First-principles data

monoclinic ordered Rb0.5K0.5LiO [No. 12]; r²SCAN+rVV10; theoretical density: 3.11 g/cm³; energy above the lowest-energy combination of other phases: 7 meV/atom; E_coh: 3.36 eV/atom
LiBiCuSbS4 [Pmn21]; r²SCAN+D4; theoretical density: 5.04 g/cm³; energy above the lowest-energy combination of other phases: 26 meV/atom
triclinic Al3 Ga5 O14 Pd1 [No. 1]; DFT-r2SCAN; theoretical density: 5.80 g/cm³; energy above the lowest-energy combination of other phases: 29 meV/atom; E_coh: 5.24 eV/atom
SrCu2ZnSe3 [Pnma]; DFT-r2SCAN; theoretical density: 5.67 g/cm³; energy above the lowest-energy combination of other phases: 109 meV/atom; E_coh: 3.54 eV/atom
Ti2Tc2O11 [R-3m]; r²SCAN+rVV10; theoretical density: 3.49 g/cm³; energy above the lowest-energy combination of other phases: -2 meV/atom; E_coh: 5.82 eV/atom
Ca2Si [Fm-3m]; DFT-r2SCAN; theoretical density: 1.96 g/cm³; energy above the lowest-energy combination of other phases: -44 meV/atom; E_coh: 3.50 eV/atom [experiment: Ca2Si (PbCl2 type, Pnma): density 2.17 g/cm³]
triclinic B1 C16 Ga15 Ti1 V47 [No. 1]; DFT-r2SCAN; theoretical density: 6.44 g/cm³; energy above the lowest-energy combination of other phases: 30 meV/atom; E_coh: 5.43 eV/atom; DOS(EF): 0.54 per eV per atom
KCo5O8 [P21/m], no spin; r²SCAN+U; theoretical density: 5.20 g/cm³
tetragonal K1 N8 Sr3 [No. 129]; r²SCAN+rVV10; theoretical density: 3.66 g/cm³; E_coh: 4.36 eV/atom; DOS(EF): 0.255 per eV per atom
monoclinic Fe1 Ni1 P6 [No. 12]; DFT-r2SCAN; theoretical density: 4.32 g/cm³; energy above the lowest-energy combination of other phases: -22 meV/atom; E_coh: 4.11 eV/atom; DOS(EF): 0.04 per eV per atom
orthorhombic Fe2 Ga2 La2 O13 Sr4 [No. 65]; r²SCAN+U; theoretical density: 5.86 g/cm³
rhombohedral CrCl3 [R-3]; r²SCAN+rVV10; theoretical density: 2.98 g/cm³; energy above the lowest-energy combination of other phases: -301 meV/atom; E_coh: 3.51 eV/atom [experiment: CrCl3 (phase not stated): density 2.95 g/cm³ (X-ray), cohesive energy 3.19 eV per atom (heats of formation)]
tetragonal Au1 Be1 Cu2 Zn1 [No. 107]; DFT-r2SCAN; theoretical density: 10.67 g/cm³; energy above the lowest-energy combination of other phases: 45 meV/atom; E_coh: 3.38 eV/atom; DOS(EF): 0.26 per eV per atom
monoclinic Ba2 F4 Te1 Zn1 [No. 6]; DFT-r2SCAN; theoretical density: 5.24 g/cm³; energy above the lowest-energy combination of other phases: 51 meV/atom; E_coh: 4.64 eV/atom
orthorhombic As1 Sc5 Se4 [No. 71]; DFT-r2SCAN; theoretical density: 5.01 g/cm³; energy above the lowest-energy combination of other phases: 20 meV/atom; E_coh: 5.10 eV/atom; DOS(EF): 0.54 per eV per atom
rhombohedral Bi1 K1 Te2 [No. 166]; r²SCAN+rVV10; theoretical density: 5.75 g/cm³; energy above the lowest-energy combination of other phases: -60 meV/atom; E_coh: 2.85 eV/atom